First-principles data

Within r²SCAN+rVV10, Au(001) on LaScO3(100) (orthorhombic perovskite structure) (remark: this method failed a lab check: a work of adhesion's change between two substrates) is found to have an ideal work of separation of 0.960 J m-2, a work of adhesion Wad (at most 2γ_metal) of 0.962 J m-2 and a contact angle of 108 deg.
Im-3m W(100) on P42/nmc HfO2(001) was studied in r²SCAN+rVV10, where its shortest nearest-neighbour distance across the interface equals 2.00 angstrom and its interfacial dipole energy equals -0.329 eV.